Simulation summary

crystal; symmetry; system; theory; remark; result
a shorted capacitor of polar (Pca21) ZrO2 (001) between Ta-ended TaC(111) electrodes; -; 8 cation planes thick, rock-salt TaC strained to fit the film, abrupt single-domain model, polarization counted from cubic fluorite; LDA on r²SCAN+rVV10 geometries; not checked against measurements; internal electric field along the film normal (positive along the polarization) 4.1 MV/cm
first intermediate of Si-O bond rupture in Si(OSiH3)F2-OSiH3 (cluster representation of SiO2) by F⁻ in water; -; "1 further explicit water, etchant at 1 mol/L, associative path; at this point: adduct"; ωB97M-V/SMD//B3LYP-D4; -; "Wiberg bond index (WBI) for the Si-O bond to the departing group 0.69; IAO charge on the central Si atom 1.99 e; IAO atomic charge on the departing O atom -1.02 e"
uncovered (111) face of palladium; -; "surface Pd atom (bonded to 9 Pd, and to N of the adsorbate; 0.2 Å above the adsorbate-free surface's top heavy atom; one of 2 alike) beside the adsorbed product of the step Ti(NMe2)4 → Ti(NMe2)3* + NMe2*, coverage 0.95 per nm²"; PBEsol ΔSCF on r²SCAN+rVV10 geometries; "its lab check passed, but had no case like this; the product may have lower forms"; "Pd 3d5/2 BE (vs. EF, one-point calibration to experiment) 335.23 eV; EB(Pd 3d5/2) − EB(substrate Pd 3d5/2) 0.15 eV"
ZnSnO3 with an amorphous structure; -; reaction Zn-O + HCl → Zn-Cl + H-O of one molecule with one Zn-O bond, at one 1.93 Å bond picked as typical, with the attacked Zn bonded to 4 O, and the leaving O to 3 Zn and 1 Sn at angles of 110°, 119° and 126° to the bond; PBE0-D3(BJ) on r²SCAN+rVV10 geometries; "the same calculation in r2SCAN+rVV10 missed its lab check on reaction energies; a learned potential made the glass; other bonds change too; the search is unsure in glasses with a metal; the molecule falls apart with no barrier; the attacked bond doesn't fully break; the energy may include a settling of the glass"; ΔE_rxn (vs. free molecule + empty glass, negative = favourable) 0.13 eV
cubic ZrC; Fm-3m, #225; Fe dissolved, rich limits set by the pure elements or spontaneous vacancies, ignoring other compounds; RPBE on r²SCAN geometries; "the same calculation in r2SCAN missed its lab check; this route is in doubt"; "equilibrium Ea for Zr-vacancy-assisted diffusion from the ground-state site, Zr-rich 8.58 eV; equilibrium activation energy Q for diffusion via Zr vacancies in the C-rich limit, measured from its lowest-energy site 7.71 eV"
NH2/NH-terminated β-Si3N4(10-10) (4.5 NH2 nm⁻², 4.5 NH nm⁻²); -; gain peak (mostly the rock of CH3 bonded to N) in the infrared difference spectrum (after less before, reacting groups only, field normal to the surface, 20 cm-1 line width) of the step N-H* + Hf(NMe2)4 → N-Hf(NMe2)3* + HNMe2, 1.3 nm² cell; r²SCAN+rVV10; "not checked against measurements; the product may have lower forms"; IR intensity increase ΔI per cell, as one line of the same peak height 22 km/mol
wurtzite AlN; P63mc; Y on Al's site, charge +1, spin 1/2, about Cs symmetry, nucleus: Al with 4 N at 1.87 to 1.90 Å, 4.53 Å from the atom with the most spin, mean of 2 alike; r²SCAN on HSE06 geometries; the isotropic part lacks core polarization; "isotropic hyperfine parameter a for ²⁷Al 0.39 MHz; ²⁷Al dipolar hyperfine coupling b (A∥ = a_iso + 2b) 1.84 MHz"
H/Ge(100)-(2×1) (1 ML, one H per dimer atom); -; "F atom (bonded to Ge of the surface; F-surface Ge 1.79 Å) of reacted XeF2 (split into Xe (with no bond to the surface) and 2 × F (on Ge)), coverage 0.78 per nm²"; r²SCAN+rVV10; other products may be lower; z − z(top heavy atom of the adsorbate-free surface) 0.8 Å
H-for-O substitution at the (010)-plane 180° ferroelectric domain wall in o-phase (Pca2_1) Hf0.5Zr0.5O2; -; with the tetragonal pattern kept and the polar layers in register, cations ordered in planes that alternate along c, charge +1, defect at (0.25, 0.75, 0.25) of the non-polar parent's cell, 3-fold O site, one defect per 53 Å² of wall, wall moving with oxygen staying in its cation tetrahedron; LDA on r²SCAN+rVV10 geometries; "not checked against measurements; uncorrected for its images' field, which can attract the wall; may be far too low, as this method favours a form midway through the step"; "domain-wall step barrier through the defect, easier direction 0.034 eV; domain-wall step barrier through the defect, harder direction 0.072 eV"
corundum (Al2O3); -; C(O)-Cl(O) pair, charge 0, spin 1/2, about C1 symmetry, nucleus: Al with 5 O at 1.89 to 2.06 Å and 1 C at 1.91 Å, 1.91 Å from the atom with the most spin; DD-PBE0 on HSE06 geometries; the isotropic part lacks core polarization; "isotropic hyperfine parameter a for ²⁷Al -17.5 MHz; ²⁷Al dipolar hyperfine coupling b (A∥ = a_iso + 2b) 2.77 MHz"
amorphous In-Ga-Zn-O (In:Ga:Zn = 3:2:1); -; O atom (bonded to 1 In, 1 Ga and 1 Zn at 1.81 to 2.18 Å), defect-free, quenched sample 3; LAK on r²SCAN geometries; "such values missed their lab check; a learned potential made the glass"; ¹⁷O quadrupolar coupling constant C_Q 2.46 MHz
4H-SiC; P63mc, #186; As(Si)-B(C) pair, 4H polytype, charge +1, spin 1/2, on the quasi-cubic site of C and the quasi-cubic site of Si, about C1 symmetry, nucleus: Si with 3 C at 1.87 to 1.90 Å and 1 B at 2.00 Å, 2.0 Å from the atom with the most spin; PBEsol on HSE06 geometries; probably depends on the cell's size; site spin magnetisation (Voronoi-cell integration) 0.047 electrons
GaP; -; C(i) defect, charge +1, 1 unpaired electron, no free-carrier scattering, 1e20 defects/cm³; r²SCAN + T-matrix and Boltzmann transport; "this method missed its lab check on dopants that give free carriers; the defect's scattering is probably a little low; leaves out scattering by the defect's spin or reorientation"; "phonon thermal conductivity kph at 300 K for a Casimir length of 20 nm 6.03 W/mK; phonon thermal conductivity kph at 300 K for a Casimir length of 100 nm 12.0 W/mK; phonon thermal conductivity kph at 300 K for a Casimir length of 1000 nm 20.7 W/mK"
decomposition of SiHI* into SiI* and H* over the Mo/Si-terminated (110) facet of MoSi2 in its tetragonal phase; -; -; optB88-vdW//rev-vdW-DF2; not checked against measurements; reaction energy for separately adsorbed reactants and products -0.13 eV
(0001) LaF3; -; ligand transfer F* + HI → I* + HF, which hands I to a top La atom (originally bonded to 9 F), 1.33 nm² cell; transition-state theory on r²SCAN+rVV10; "this method missed its lab check on barriers; a higher saddle may lie on the way; a lower path may exist; other bonds change too; the products lie above the transition state; the saddle may be that of another motion"; "base-10 logarithm of the forward rate per unoccupied site in s⁻¹, from the gas at 1 Torr, 350 °C 4.3; log10 k (k in s⁻¹) at 150 °C, starting from the adsorbed state 11.5; log10 k (k in s⁻¹) at 250 °C, starting from the adsorbed state 11.6; log10 k (k in s⁻¹) at 350 °C, starting from the adsorbed state 11.7"
reaction Al(EtCp)I* → Al(EtCp)* + I* on Al-terminated NiAl(100); -; -; r²SCAN+rVV10//rev-vdW-DF2; "the same calculation in rev-vdW-DF2 missed its lab check; an adsorbate's ring lies on the surface, and has nearly left its metal; close to its periodic image, so may depend on the cell's size"; activation energy from the adsorbed reactant 0.15 eV
Si(100)-2×1 saturated with one NH2 and one H per dimer (NH2 groups aligned on one side of the row); -; "band of the antisymmetric Hf-N stretch of N bonded to two C and Hf (mixed with the rock of CH3 bonded to C; rock of CH3 bonded to N; one mode per cell) at the reacting site after the step N-H* + Hf(NEtMe)4 → N-Hf(NEtMe)3* + HNEtMe, 1.2 nm² cell"; rev-vdW-DF2; the product may have lower forms; average length of the stretching bonds 2.066 Å
(100) HfF4; -; ligand transfer F* + AlCl3 → Cl* + AlFCl2, which hands Cl to a top Hf atom (originally bonded to 6 F), 1.52 nm² cell; rev-vdW-DF2//r²SCAN+rVV10; not checked against measurements; "E(most strongly bound state found) − E(separated reactants) -1.69 eV; energy of the separated products relative to the most strongly bound state found 1.70 eV"
SiO2 (amorphous, surface OH: 4.1 nm⁻²); -; band of the O-H stretch of hydrogen-bonded OH bonded to Hf (one mode per cell) at the reacting site before the step O-H* + O-Hf(OH)3* → (O)2Hf(OH)2* + H2O (earlier: HfCl4 binds at O-H and loses Cl as HCl, then H2O replaces the grafted group's Cl with OH, releasing HCl (three times)), 1.5 nm² cell; DFT-PBEsol; "not checked against measurements; one small patch, and a learned potential made the glass; rough, from few k-points"; integrated IR absorption intensity per cell, summed over both in-plane polarisations 340 km/mol
GaAs; -; Co(i) defect, in its lowest form at each charge; DD-r²SCAN; -; elastic dipole P at charge +1, Fermi level at the valence band maximum, with Pij = P δij (positive for expansion of the host) 3.2 eV
gaseous GeH3(NH2); -; name: aminogermane; binary-encounter-Bethe (BEB) theory on G0W0 levels//ωB97X-D3(BJ); not checked against measurements; electron energy at the ionization cross section maximum 66 eV
decomposition of surface-bound BH3 to surface-bound BH2 and H on Mo(321) with 10.8 coadsorbed F atoms per nm²; -; 1.11 nm² cell; harmonic transition-state theory on RPBE//rev-vdW-DF2; any barrier to entering the layer is left out; log10 of the probability of reaction per impinging gas molecule at 300 °C, provided the layer does not block it 0.0
amorphous In-Ga oxide (In:Ga = 2:1); -; "O atom (bonded to 1 In and 2 Ga; 2.73 Å from the defect) at an O vacancy holding one H (charge +1; as H on metal; the missing O was bonded to 1 In and 2 Ga; nearest metals Ga at 1.9 Å, Ga at 2.5 Å, In at 2.6 Å, In at 2.9 Å and Ga at 3.6 Å)"; DFT-r2SCAN; "not checked against measurements; a learned potential made the glass; without the cell's charged background, about 0.2 eV higher per unit of positive charge; with the core hole its sign may differ"; "initial-state O 1s binding energy relative to the average for oxygen in the defect-free film 0.69 eV; initial-state O 1s core-level binding energy shift relative to the same atom in the defect-free structure 0.14 eV"
N on O's site near the interface of amorphous Al2O3 on amorphous InGa3Zn2O8; -; 2.5 Å into the amorphous InGa3Zn2O8 from interface 1, at a site bonded to 2 Ga + 2 Zn; DFT-r2SCAN; "one site in one model; a metastable level in HSE06; the glass itself may hold the carrier; includes a wider rearrangement of the stack; not converged with the cell's size; an unsure charge correction; the same calculation in HSE06 missed its lab check"; "Et − Ev (+4/+3), a-InGa3Zn2O8 1.14 eV; Et − Ev (+3/+2), a-InGa3Zn2O8 1.11 eV; Et − Ev (+2/+1), a-InGa3Zn2O8 1.59 eV"
Sc-terminated ScSi(010) with one Si atom 0.4 Å below the surface replaced by Nb; -; axes c < a < b; RPBE on rescaled rev-vdW-DF2 geometries; the same calculation in rev-vdW-DF2 missed its lab check on pure metals; "formation energy of substitutional Nb on the Si site (referenced to the elemental solids) 3.16 eV; E_segr from a like site at 5.4 Å depth to this site (negative if exothermic) -0.35 eV"
tetragonal AlInP2; P-4m2, #115; Sn(P) defect, with the pure elements as reservoirs; DFT-HSE06; not checked against measurements; "formation energy with the Fermi level at midgap 2.45 eV; q minimizing the formation energy E_f(q) at EF = Eg/2 above the VBM -1 e; defect formation energy ΔHD,q (q = +1, EF = EV) 2.20 eV; defect formation energy ΔHD,q (q = 0, EF = EV) 2.68 eV; defect formation energy ΔHD,q (q = -1, EF = EV) 3.58 eV"
the aqueous oxidation of the Si-Ge bond of SiH2(OH)-GeH3 (a cluster model of SiGe) by H2O2 with NH3; -; 3 further explicit waters, etchant at 1 mol/L, its parts already together, multistep oxidation; ωB97M-V/SMD//B3LYP-D4; "this method missed its lab check; the change with temperature is unreliable; ωB97M-V's barriers for Ge and SiGe are far above those from measured etch rates"; "Δ‡G at 80 °C (greatest increase from the reactants or any preceding local minimum) 56.1 kJ/mol; decadic logarithm of the Eyring–Polanyi rate per bond in s⁻¹ at 80 °C with the pre-formed etchant complex at 1 mol dm⁻³ 4.6"
Zn diffusion along the coincidence interface of Cu(001) with TiN(001); -; matched at 13:9 surface cells, rotated by 33.7°, TiN strained by 1.5% and 1.5%; DFT-PBEsol; "the same calculation in r2SCAN missed its lab check; an idealized interface"; "energy of substitutional Zn relative to the lowest-energy Zn configuration there 0.00 eV; relative energy of the substitutional Zn–vacancy pair on Cu sites, referenced to the most stable Zn state there 0.24 eV; energy difference between the Zn interstitial or interstitialcy and the most stable state of Zn there 0.43 eV"
In-Ga-O in the amorphous phase (In:Ga at. ratio 1:1); -; "O atom (bonded to 3 Ga; 3.28 Å from the defect) at interstitial H (charge -1; as a hydroxyl; nearest metals Ga at 2.4 Å, In at 2.5 Å, In at 2.6 Å, Ga at 3.1 Å and In at 3.2 Å)"; LAK on r²SCAN geometries; "such values missed their lab check; a learned potential made the glass; metals trap two of the electrons, and in HSE06 such forms are almost never as stable as charge +1; includes a lasting rearrangement of the glass"; ¹⁷O quadrupolar coupling constant C_Q 4.49 MHz
Al(CH3)3 adsorbed on Al-terminated Al3Ti(110) precovered with 8.6 Br per nm²; -; 1.4 nm² cell; optB88-vdW//rev-vdW-DF2; "the same calculation in rev-vdW-DF2 missed its lab check on clean surfaces; the surface itself rearranges; the layer rearranges into a lower form than its reference; an adsorbed state may be short-lived; it may split as it lands; the layer has a lower arrangement that the search missed; may include a further rebuilding of the surface"; chemisorption or physisorption energy (negative if bound) -0.62 eV
GaN; -; Fe(Ga)-Ge(Ga) pair, charge 0, spin 2, about C1 symmetry, nucleus: Ge with 4 N at 1.83 to 1.89 Å, part of the defect, 3.22 Å from the atom with the most spin; PBEsol on HSE06 geometries; -; "⁷³Ge quadrupolar coupling constant 16.8 MHz; site spin magnetisation (Voronoi-cell integration) 0.005 electrons"
aqueous cleavage of the Si-O bond of Si-OH at a bridgehead of the cage Si(OSiH2O)3SiH (a cluster model of SiO2) by water; -; 3 further explicit waters, in pure water, an alternative to the lowest path found, associative path; ωB97M-V/C-PCM//B3LYP-D4; this method missed its lab check; Δ‡G at 25 °C (greatest increase from the reactants or any preceding local minimum) 97.0 kJ/mol